r2SCAN with HSE06 band edges gives F on O's site in scheelite-type BaWO4 [I41/a] (in the growth that favours it most) a formation energy (charge +1, Fermi level at VBM) of -2.54 eV, a formation energy (charge 0, Fermi level at VBM) of 1.73 eV and a formation energy (charge -1, Fermi level at VBM) of 6.69 eV.

r2SCAN with HSE06 band edges gives an Y self-interstitial in Y4Al2O9 [P2_1/c, monoclinic] (at the chemical potential limit most favorable to the defect) a formation energy (charge +3, Fermi level at VBM) of -9.87 eV, a formation energy (charge +2, Fermi level at VBM) of -4.94 eV, a formation energy (charge +1, Fermi level at VBM) of 0.23 eV, a formation energy (charge 0, Fermi level at VBM) of 5.56 eV, a formation energy (charge -1, Fermi level at VBM) of 11.22 eV and a formation energy (charge -2, Fermi level at VBM) of 17.43 eV.